Calculations on tetragonal Sr2SeH2 [I4/mmm] with DFT (PBEsol) yield a lowest optical phonon at the zone centre (negative if imaginary) of 99.43 cm⁻¹, a mean electronic relative permittivity of 5.237, a long-wavelength refractive index (mean over directions) of 2.288 and a birefringence (extraordinary less ordinary index) of 0.019.